Computed values

* monoclinic CGe₅Si₅Sn (space group #6): GFN1-xTB (tight binding) DOS within ~0.4 eV of EF 0.147 states/eV per atom